Relaxed structures from a DFT study of Al on Hf's site near the interface of amorphous HfO2 on amorphous Al2O3

They can include metastable forms and reference structures, such as a clean host or a free molecule. Learned potentials proposed many of the starting structures, and made any amorphous part.

A periodic cell (Al53Hf39O158, charge -1), relaxed in r2SCAN:
250
Lattice="11 0 0 0 11 0 0 0 23.3476" pbc="T T T"
Al 7.783 5.731 0.029
Al 3.317 7.176 0.068
O 0.758 4.536 0.183
Hf 1.211 9.514 0.321
Hf 0.032 6.585 0.352
O 2.428 0.184 0.538
Hf 4.692 2.241 0.456
O 9.666 3.087 0.512
O 3.763 5.459 0.559
O 7.116 7.268 0.624
Hf 8.184 1.829 0.822
Hf 8.051 8.954 1.105
Hf 4.507 10.003 1.073
O 1.749 7.632 1.213
O 10.018 8.23 1.223
O 4.423 7.828 1.387
O 8.629 10.973 1.473
O 7.456 4.984 1.63
O 0.973 1.957 1.672
Hf 5.345 5.791 1.889
O 6.317 9.843 1.853
O 4.453 1.08 2.031
O 5.048 3.709 1.962
O 10.143 5.592 2.028
Hf 0.067 3.77 2.168
O 0.805 9.996 2.274
O 7.098 1.76 2.628
O 3.35 9.899 2.728
Hf 2.215 0.688 2.802
O 1.629 4.48 3.05
Hf 2.83 7.964 3.154
O 8.394 9.063 3.203
O 3.858 6.239 3.347
Hf 10.56 8.686 3.263
Hf 8.451 5.276 3.381
O 9.555 3.471 3.545
O 6.57 6.444 3.517
Hf 7.397 10.91 3.466
Hf 5.288 2.549 3.65
O 1.009 7.427 3.78
O 3.413 1.795 4.102
O 9.429 7.043 4.159
O 7.083 3.922 4.34
O 9.015 0.5 4.53
O 1.12 0.784 4.454
O 4.55 4.168 4.587
Hf 2.672 5.009 4.626
Hf 7.473 7.912 4.76
O 6.351 9.708 4.778
Hf 8.454 2.447 5.014
O 6.461 1.463 5.097
O 3.236 8.362 5.06
O 10.713 9.408 5.078
O 1.841 3.429 5.521
Al 10.762 0.182 5.559
Hf 5.803 5.478 5.592
O 7.822 5.969 5.654
O 5.764 7.489 5.894
Hf 2.533 1.525 6.026
O 1.474 6.038 6.002
Hf 10.661 7.19 5.996
Hf 4.666 9.23 6.048
O 4.124 0.186 6.056
O 10.321 1.972 6.143
O 10.162 5.107 6.06
O 8.548 8.546 6.268
O 3.912 5.561 6.662
O 1.345 0.01 6.778
O 8.201 3.175 6.842
O 4.281 2.743 6.852
Hf 0.673 4.107 7.012
Hf 5.593 1.209 7.182
O 0.993 8.184 7.282
Hf 8.513 5.106 7.438
O 9.87 10.67 7.363
O 7.675 0.865 7.519
O 6.381 4.959 7.476
Hf 7.943 9.869 7.547
Hf 2.617 6.927 7.666
O 5.877 10.098 7.677
O 1.627 2.41 7.817
O 9.697 6.896 7.802
O 3.756 8.646 7.877
Hf 9.428 1.775 8.022
Hf 4.734 4.116 8.335
Hf 0.62 9.939 8.27
O 10.105 3.806 8.379
O 1.535 5.311 8.384
O 3.893 0.78 8.651
O 5.907 2.478 8.813
O 0.009 0.817 9.343
O 4.117 5.931 9.279
O 8.382 9.233 9.331
Hf 4.309 9.928 9.432
O 8.403 5.483 9.488
Hf 2.215 1.635 9.589
O 3.226 3.505 9.647
O 2.12 10.324 9.688
Hf 9.437 7.33 9.812
O 2.178 7.283 9.896
O 10.977 8.69 9.868
O 8.868 2.195 9.952
O 5.806 8.468 10.031
Hf 2.208 5.219 10.285
O 5.887 10.996 10.387
O 0.797 3.792 10.543
Hf 9.581 4.049 10.489
Hf 5.544 2.005 10.768
O 5.585 4.036 10.847
Hf 4.577 7.116 10.866
O 10.525 6.056 10.984
Hf 7.265 9.634 11.04
O 3.701 1.478 11.223
O 3.628 8.924 11.205
Hf 10.213 0.839 11.251
Hf 1.507 8.867 11.277
O 8.393 7.881 11.465
O 1.282 1.45 11.574
O 8.288 0.27 11.742
O 8.268 4.456 12.035
O 3.216 5.963 11.998
O 6.165 6.513 12.038
O 10.159 2.693 12.086
Al 6.532 4.762 12.068
O 10.992 10.109 12.077
Al 0.863 3.175 12.213
O 6.474 2.067 12.619
Al 2.743 1.21 12.714
Al 10.747 6.279 12.739
O 1.122 7.45 12.807
Al 7.513 7.354 12.957
O 6.858 9.111 12.984
O 0.628 4.772 13.095
O 2.129 10.476 13.219
Al 8.132 1.341 13.278
O 2.237 2.914 13.349
O 4.247 0.657 13.646
O 9.081 6.351 13.557
Al 2.736 6.628 13.613
O 9.828 0.726 13.68
O 6.6 4.592 13.857
Al 0.341 10.665 13.851
Al 8.389 4.55 13.962
O 3.542 8.208 13.996
Al 5.639 1.57 14.129
O 8.642 2.812 14.271
Al 3.576 10.033 14.257
O 7.028 0.496 14.495
O 4.376 5.873 14.474
Al 6.839 9.733 14.649
Al 1.521 4.09 14.667
O 6.761 7.308 14.729
O 0.866 1.202 14.888
Al 10.22 2.108 14.905
Al 4.904 7.54 15.008
Al 5.39 4.615 15.117
O 1.947 5.845 15.065
O 10.833 9.632 15.206
O 10.837 3.806 15.349
O 5.187 9.509 15.288
O 5.234 2.804 15.364
O 8.228 9.186 15.609
O 8.432 5.198 15.791
O 3.068 10.806 15.784
Al 8.21 7.304 15.877
Al 2.193 1.345 16.036
O 2.408 3.202 15.985
O 9.982 7.08 16.213
O 9.649 1.214 16.324
Al 9.332 10.415 16.344
Al 10.25 5.18 16.437
Al 0.064 8.453 16.501
O 4.314 7.353 16.675
Al 2.278 6.258 16.807
O 5.851 4.889 16.872
Al 4.348 10.303 16.999
Al 5.508 2.4 17.14
O 1.629 7.922 17.162
O 5.297 0.73 17.334
Al 7.638 4.659 17.323
O 7.252 2.848 17.353
O 0.727 5.509 17.361
O 7.366 7.169 17.479
Al 8.516 1.652 17.566
O 10.359 9.698 17.633
O 8.019 10.973 17.607
O 2.478 1.552 17.749
Al 2.538 3.392 17.782
Al 5.619 7.621 17.811
O 9.589 4.381 17.941
O 3.196 5.178 17.894
O 5.534 9.339 18.029
O 2.963 10.068 18.21
O 4.415 3.168 18.407
Al 4.907 4.979 18.454
Al 2.119 8.655 18.704
Al 6.88 10.252 18.702
O 1.168 3.553 18.959
Al 0.155 5.062 19.044
O 9.135 2.055 19.139
O 7.615 5.126 19.064
O 5.322 6.582 19.175
Al 10.696 10.373 19.244
Al 2.691 0.51 19.255
Al 8.021 6.973 19.266
O 9.743 6.873 19.522
O 7.681 8.866 19.5
O 0.858 0.636 19.564
Al 8.816 3.843 19.593
O 0.677 8.982 19.695
O 1.126 6.256 19.993
O 3.063 7.923 19.967
O 6.709 0.436 20.091
Al 1.004 2.313 20.209
O 2.757 2.002 20.287
O 5.355 4.439 20.284
Al 3.982 3.219 20.411
O 9.452 10.781 20.399
Al 8.268 1.283 20.538
Al 0.009 7.553 20.5
O 10.257 4.244 20.558
O 3.773 10.65 20.552
Al 2.696 6.32 20.821
O 7.83 3.043 20.863
Al 5.735 6.094 20.996
O 7.274 6.984 20.988
O 2.988 4.54 21.152
Al 7.27 8.719 21.209
Al 3.991 8.892 21.164
Al 5.289 0.297 21.264
O 5.071 2.237 21.436
O 5.683 9.377 21.492
Al 6.389 3.486 21.674
O 4.339 6.971 21.739
O 0.496 2.448 21.92
O 0.071 8.106 22.211
Al 9.547 10.632 22.151
O 8.48 1.016 22.313
Al 10.386 3.909 22.373
O 6.418 5.1 22.422
O 8.39 9.313 22.448
O 1.95 6.373 22.467
O 9.451 5.57 22.752
O 3.142 8.974 22.806
Al 2.51 4.582 22.932
O 0.102 10.973 22.859
O 5.163 0.349 23.044
Al 1.361 1.571 23.288
O 6.618 2.707 23.321
O 2.836 2.814 23.253

A periodic cell (Al53Hf39O158, charge +2, net moment 1 μB), relaxed in r2SCAN:
250
Lattice="11 0 0 0 11 0 0 0 23.3476" pbc="T T T"
Al 7.798 5.724 0.033
Al 3.328 7.187 0.081
O 0.773 4.538 0.195
Hf 1.216 9.516 0.32
Hf 0.051 6.583 0.351
Hf 4.69 2.241 0.466
O 9.677 3.087 0.521
O 2.436 0.18 0.588
O 3.786 5.469 0.563
O 7.098 7.256 0.614
Hf 8.186 1.835 0.826
Hf 8.04 8.943 1.08
Hf 4.488 10.018 1.089
O 1.754 7.646 1.232
O 10.011 8.232 1.203
O 4.414 7.845 1.411
O 8.608 10.972 1.475
O 7.462 4.986 1.63
O 0.966 1.939 1.722
O 6.311 9.839 1.84
Hf 5.363 5.807 1.878
O 5.053 3.72 1.972
O 10.154 5.606 2.037
O 4.479 1.081 2.053
Hf 0.059 3.771 2.167
O 0.801 10.008 2.289
O 7.118 1.78 2.658
Hf 2.186 0.655 2.847
O 3.364 9.906 2.794
O 1.632 4.459 3.055
Hf 2.844 7.97 3.181
Hf 10.563 8.658 3.217
O 8.391 9.059 3.182
Hf 8.46 5.288 3.372
O 3.882 6.245 3.369
Hf 7.379 10.895 3.411
O 9.541 3.481 3.543
O 6.579 6.46 3.518
Hf 5.286 2.558 3.638
O 1.02 7.433 3.78
O 3.393 1.803 4.094
O 9.425 7.053 4.158
O 7.064 3.95 4.338
O 8.991 0.517 4.502
O 1.167 0.677 4.619
O 4.531 4.149 4.611
Hf 2.67 5.024 4.6
Hf 7.47 7.925 4.747
O 6.348 9.716 4.758
Hf 8.404 2.474 5.002
O 10.69 9.418 5.033
O 6.448 1.499 5.142
O 3.227 8.299 5.142
Al 10.578 0.201 5.436
O 1.853 3.463 5.576
Hf 5.798 5.492 5.564
O 7.815 5.984 5.66
O 5.774 7.503 5.896
Hf 2.615 1.585 6.009
O 10.123 5.133 6.033
O 1.429 6.063 5.967
Hf 10.604 7.27 5.981
Hf 4.688 9.237 6.045
O 4.165 0.202 6.084
O 10.303 1.99 6.107
O 8.577 8.551 6.26
O 3.896 5.571 6.645
O 8.186 3.184 6.849
O 4.269 2.734 6.899
Hf 0.61 4.197 6.961
O 1.655 0.225 7.232
Hf 5.64 1.21 7.194
O 0.984 8.282 7.222
O 9.975 10.68 7.273
Hf 8.48 5.116 7.434
O 7.731 0.85 7.546
O 6.353 4.997 7.474
Hf 2.62 6.957 7.524
Hf 7.994 9.862 7.564
O 5.932 10.081 7.682
O 1.583 2.382 7.847
O 9.707 6.908 7.81
O 3.764 8.649 7.873
Hf 9.47 1.79 8.006
Hf 4.725 4.139 8.344
O 1.472 5.41 8.348
Hf 0.622 9.928 8.348
O 10.105 3.823 8.364
O 4.018 0.774 8.787
O 5.944 2.519 8.8
O 3.975 6.016 9.271
O 10.986 0.76 9.376
O 8.491 9.271 9.355
O 3.133 3.512 9.538
O 8.398 5.49 9.496
Hf 4.356 9.855 9.451
Hf 2.239 1.516 9.616
Hf 9.435 7.289 9.824
O 1.969 7.408 9.85
O 2.163 10.312 9.808
O 8.898 2.188 9.947
O 0.058 8.621 9.926
O 5.873 8.419 10.03
Hf 2.123 5.215 10.236
O 0.775 3.769 10.536
Hf 9.571 4.035 10.495
O 5.87 10.947 10.483
Hf 5.508 1.97 10.713
O 5.507 4.069 10.799
Hf 4.71 7.014 10.892
O 10.562 6.029 10.973
Hf 7.308 9.623 11.064
O 3.66 1.566 11.243
O 3.657 8.754 11.162
Hf 10.18 0.862 11.274
Hf 1.529 8.941 11.419
O 8.419 7.857 11.475
O 1.266 1.434 11.582
O 8.26 0.292 11.752
O 3.148 6.013 11.906
O 8.249 4.408 12.028
O 10.158 2.707 12.109
Al 6.511 4.65 12.078
O 6.23 6.432 12.065
O 10.951 10.112 12.092
Al 0.866 3.175 12.215
O 6.426 2.12 12.581
Al 2.718 1.223 12.731
Al 10.745 6.265 12.74
O 1.096 7.454 12.836
Al 7.54 7.319 12.972
O 6.871 9.077 12.984
O 0.638 4.771 13.096
O 2.115 10.425 13.179
Al 8.101 1.356 13.281
O 2.229 2.915 13.359
O 9.084 6.309 13.548
O 4.218 0.634 13.614
Al 2.71 6.615 13.592
O 9.796 0.729 13.682
O 6.58 4.546 13.874
Al 0.301 10.67 13.864
Al 8.374 4.535 13.957
O 3.528 8.195 13.97
Al 5.593 1.578 14.087
O 8.617 2.805 14.281
Al 3.571 10.015 14.254
O 4.342 5.854 14.399
O 6.977 0.507 14.456
Al 6.816 9.745 14.633
Al 1.501 4.09 14.675
O 6.752 7.273 14.731
O 0.858 1.199 14.858
Al 10.2 2.111 14.902
Al 4.889 7.519 14.98
Al 5.322 4.584 15.081
O 1.925 5.845 15.069
O 10.812 9.639 15.217
O 5.169 9.492 15.272
O 5.172 2.772 15.36
O 10.804 3.823 15.362
O 8.204 9.198 15.593
O 8.429 5.18 15.791
O 3.06 10.81 15.769
Al 8.181 7.347 15.882
Al 2.17 1.34 16.032
O 2.369 3.199 15.991
O 9.951 7.102 16.204
O 9.645 1.217 16.326
Al 9.319 10.415 16.345
Al 10.228 5.24 16.402
Al 0.054 8.466 16.515
O 4.297 7.308 16.644
O 5.796 4.891 16.835
Al 2.248 6.261 16.804
Al 4.319 10.286 17.002
Al 5.459 2.355 17.131
Al 7.536 4.606 17.213
O 1.613 7.919 17.17
O 7.211 2.827 17.315
O 5.301 0.686 17.392
O 0.672 5.527 17.38
Al 8.478 1.631 17.545
O 7.357 7.177 17.483
O 10.337 9.701 17.644
O 7.983 10.966 17.57
O 2.464 1.544 17.742
Al 2.497 3.375 17.788
Al 5.592 7.599 17.788
O 3.139 5.167 17.892
O 9.552 4.423 17.994
O 5.499 9.306 18.022
O 2.943 10.071 18.204
O 4.393 3.166 18.386
Al 4.839 4.97 18.415
Al 2.118 8.655 18.711
Al 6.814 10.289 18.665
O 1.119 3.556 18.958
O 7.757 5.094 18.959
O 9.111 2.034 19.114
Al 0.173 5.111 19.095
O 5.325 6.537 19.139
Al 8.075 7.106 19.218
Al 10.701 10.388 19.249
Al 2.689 0.513 19.257
O 9.78 6.883 19.508
O 7.694 8.927 19.473
O 0.863 0.647 19.578
Al 8.862 3.761 19.64
O 0.684 8.998 19.701
O 1.15 6.277 20.025
O 3.086 7.927 19.96
O 6.692 0.45 20.08
Al 1.018 2.316 20.228
O 5.437 4.421 20.231
O 2.771 2.027 20.262
Al 4.017 3.22 20.398
O 9.462 10.794 20.411
Al 8.259 1.251 20.543
Al 0.031 7.578 20.517
O 10.268 4.255 20.577
O 3.768 10.661 20.552
Al 2.73 6.337 20.838
O 7.846 3.028 20.879
O 7.28 6.992 20.893
Al 5.744 6.094 20.98
O 3.053 4.557 21.151
Al 7.271 8.736 21.182
Al 3.997 8.906 21.163
Al 5.284 0.304 21.269
O 5.079 2.248 21.451
O 5.689 9.388 21.479
Al 6.405 3.481 21.688
O 4.361 6.98 21.735
O 0.51 2.454 21.937
O 0.099 8.121 22.223
Al 9.555 10.636 22.163
O 8.467 1.006 22.324
Al 10.405 3.911 22.392
O 6.449 5.112 22.394
O 8.399 9.301 22.431
O 1.97 6.371 22.48
O 9.466 5.576 22.758
O 3.148 8.981 22.811
Al 2.532 4.584 22.938
O 0.107 10.988 22.882
O 5.146 0.35 23.049
Al 1.359 1.569 23.322
O 6.618 2.719 23.338
O 2.833 2.813 23.271

A periodic cell (Al53Hf39O158, charge +3), relaxed in r2SCAN:
250
Lattice="11 0 0 0 11 0 0 0 23.3476" pbc="T T T"
Al 3.322 7.165 0.099
O 0.756 4.514 0.176
Hf 0.045 6.559 0.328
Hf 1.194 9.486 0.328
Hf 4.675 2.205 0.461
O 9.664 3.083 0.518
O 2.424 0.145 0.617
O 3.776 5.443 0.58
O 7.093 7.244 0.626
Hf 8.173 1.834 0.822
Hf 8.03 8.933 1.066
Hf 4.461 10 1.12
O 10.01 8.221 1.193
O 1.754 7.622 1.269
O 4.395 7.817 1.448
O 8.592 10.973 1.489
O 7.459 4.96 1.596
O 0.946 1.913 1.711
O 6.302 9.825 1.82
Hf 5.361 5.761 1.875
O 5.046 3.68 1.989
O 10.16 5.597 2.024
O 4.468 1.043 2.066
Hf 0.059 3.741 2.139
O 0.767 9.999 2.286
O 7.103 1.777 2.67
Hf 2.148 0.63 2.857
O 3.353 9.86 2.87
O 1.659 4.455 2.971
Hf 2.862 7.915 3.201
Hf 10.542 8.648 3.203
O 8.385 9.041 3.171
Hf 8.471 5.273 3.309
O 3.918 6.202 3.411
Hf 7.39 10.888 3.39
O 9.548 3.468 3.522
O 6.601 6.43 3.522
Hf 5.24 2.47 3.641
O 1.021 7.464 3.785
O 3.348 1.777 4.108
O 9.401 7.021 4.158
O 7.128 4.002 4.385
O 8.972 0.5 4.511
O 1.101 0.685 4.581
O 4.555 4.083 4.604
Hf 2.659 4.912 4.566
Hf 7.449 7.93 4.734
O 6.306 9.704 4.702
Hf 8.419 2.476 5.006
O 10.656 9.4 5.032
O 6.446 1.525 5.164
O 3.205 8.142 5.276
Al 10.566 0.188 5.452
O 1.773 3.402 5.522
Hf 5.797 5.47 5.532
O 7.792 6.069 5.766
O 1.403 5.998 5.869
O 5.739 7.495 5.867
O 4.177 0.222 6.047
Hf 10.529 7.209 6.013
Hf 4.689 9.282 6.041
Hf 2.538 1.541 6.063
O 10.27 1.98 6.102
O 10.085 5.119 6.091
O 8.559 8.597 6.238
O 3.891 5.506 6.591
O 4.233 2.74 6.88
O 8.169 3.161 6.872
Hf 0.651 4.168 7.005
O 1.652 10.969 7.011
Hf 5.637 1.23 7.193
O 0.911 8.192 7.223
Hf 2.648 7.012 7.295
O 9.964 10.686 7.27
O 6.321 4.992 7.465
Hf 8.447 5.087 7.475
O 7.723 0.836 7.621
Hf 8.026 9.857 7.617
O 5.934 10.072 7.631
O 1.562 2.45 7.841
O 9.609 6.917 7.839
O 3.729 8.69 7.862
Hf 9.481 1.787 8.012
Hf 4.652 4.166 8.292
O 1.503 5.505 8.296
Hf 0.701 9.967 8.261
O 10.092 3.834 8.391
O 3.945 0.79 8.698
O 5.887 2.554 8.79
O 3.895 6.126 9.231
O 0.009 0.758 9.354
O 8.639 9.289 9.405
Hf 4.342 9.903 9.428
O 8.355 5.476 9.541
Hf 2.215 1.627 9.592
O 3.166 3.6 9.609
O 2.147 10.342 9.806
Hf 9.378 7.214 9.856
O 1.598 7.605 9.933
O 0.302 8.323 9.928
O 8.912 2.176 9.968
O 5.915 8.452 9.984
Hf 2.099 5.277 10.193
O 5.903 10.994 10.403
O 0.814 3.768 10.51
Hf 9.583 4.018 10.523
Hf 5.547 2.031 10.736
O 5.538 4.105 10.834
Hf 4.744 7.046 10.845
O 10.551 5.997 10.987
O 3.699 8.787 11.125
Hf 7.322 9.656 11.059
O 3.702 1.569 11.218
Hf 10.2 0.886 11.268
O 8.434 7.883 11.491
O 1.292 1.459 11.584
Hf 1.626 9.033 11.552
O 8.281 0.307 11.758
O 3.135 6.106 11.848
O 8.273 4.419 12.048
O 10.199 2.737 12.109
Al 6.54 4.703 12.096
O 6.248 6.475 12.058
O 10.968 10.125 12.062
Al 0.909 3.208 12.209
O 6.451 2.12 12.603
Al 2.759 1.265 12.716
Al 10.758 6.286 12.755
O 1.094 7.495 12.863
Al 7.548 7.351 12.986
O 6.877 9.114 12.974
O 0.696 4.809 13.083
O 2.14 10.445 13.182
Al 8.112 1.365 13.293
O 2.268 2.94 13.354
O 4.226 0.663 13.638
O 9.098 6.334 13.555
Al 2.727 6.632 13.57
O 9.823 0.753 13.664
O 6.605 4.584 13.882
O 3.54 8.22 13.945
Al 0.305 10.697 13.874
Al 8.395 4.556 13.985
Al 5.616 1.595 14.115
O 8.64 2.82 14.281
Al 3.599 10.036 14.271
O 4.377 5.876 14.38
O 6.999 0.514 14.475
Al 6.838 9.75 14.642
Al 1.541 4.109 14.674
O 6.765 7.307 14.728
O 0.879 1.211 14.854
Al 10.222 2.128 14.904
Al 4.905 7.546 14.968
Al 5.364 4.616 15.106
O 1.988 5.858 15.064
O 10.829 9.645 15.205
O 10.839 3.836 15.331
O 5.179 9.505 15.266
O 5.198 2.811 15.356
O 8.223 9.195 15.6
O 8.44 5.203 15.798
O 3.051 10.795 15.785
Al 8.208 7.325 15.89
Al 2.187 1.348 16.033
O 2.395 3.201 15.992
O 9.986 7.092 16.212
O 9.654 1.219 16.317
Al 10.249 5.206 16.432
Al 9.324 10.42 16.351
Al 0.069 8.467 16.504
O 4.3 7.322 16.633
Al 2.324 6.291 16.8
O 5.826 4.898 16.859
Al 4.343 10.303 17.002
Al 5.496 2.405 17.129
O 1.634 7.934 17.173
O 5.277 0.735 17.319
O 7.242 2.855 17.328
Al 7.602 4.659 17.291
O 0.738 5.536 17.359
O 7.362 7.158 17.479
Al 8.501 1.653 17.55
O 10.349 9.7 17.632
O 8 10.978 17.588
O 2.473 1.549 17.749
Al 2.543 3.4 17.784
Al 5.607 7.606 17.789
O 3.19 5.184 17.896
O 9.605 4.402 17.959
O 5.534 9.327 18.004
O 2.971 10.068 18.226
O 4.404 3.165 18.403
Al 4.892 4.974 18.454
Al 2.112 8.654 18.727
Al 6.88 10.242 18.695
O 1.165 3.574 18.949
O 7.64 5.116 19.041
O 9.117 2.051 19.126
Al 0.145 5.1 19.063
O 5.322 6.577 19.164
Al 10.683 10.382 19.24
Al 2.667 0.52 19.263
Al 8.035 6.988 19.257
O 0.841 0.654 19.547
O 9.762 6.836 19.52
O 7.703 8.862 19.485
Al 8.825 3.817 19.6
O 0.665 8.992 19.7
O 1.133 6.26 20.021
O 3.062 7.923 19.985
O 6.699 0.43 20.084
Al 0.965 2.331 20.213
O 2.733 2.023 20.275
O 5.369 4.433 20.269
Al 3.985 3.217 20.411
O 9.447 10.792 20.401
Al 8.257 1.276 20.538
Al 0.013 7.56 20.507
O 10.275 4.209 20.558
O 3.735 10.661 20.566
Al 2.701 6.32 20.847
O 7.832 3.041 20.874
Al 5.73 6.094 20.998
O 7.277 6.978 20.977
O 3.007 4.539 21.172
Al 7.268 8.722 21.189
Al 3.983 8.882 21.189
Al 5.283 0.287 21.263
O 5.059 2.226 21.443
O 5.676 9.38 21.453
Al 6.383 3.472 21.679
O 4.341 6.971 21.758
O 0.491 2.422 21.937
Al 9.552 10.639 22.15
O 0.096 8.104 22.219
O 8.473 1.014 22.324
Al 10.389 3.885 22.37
O 6.407 5.091 22.417
O 8.391 9.31 22.432
O 1.958 6.362 22.502
O 9.459 5.562 22.744
O 3.142 8.964 22.84
O 0.108 10.967 22.875
O 5.106 0.315 23.049
Al 2.516 4.559 22.95
Al 1.345 1.535 23.314
O 6.593 2.691 23.332
O 2.821 2.783 23.278
Al 7.781 5.727 23.34
